DFT results

γ-CuBr (F-43m); HSEsol; calculated lowest direct bandgap: 2.08 eV; ρ: 5.34 g/cm3; energy above the convex hull of competing phases: -108 meV atom⁻¹; vs observed: band gap = 2.91 eV (γ, 298 K, direct), density = 5.17 g/cm³ (zincblende)